Computed values

When the (11-20) surface of SiSn [#186] (4.2 Å layer with hydrogen surface passivation) is calculated with PET-OMAD-S (machine-learned potential), the E$_{surf}$ with the bulk solid and H$_2$ molecules as reference states is 0.292 J/m^2.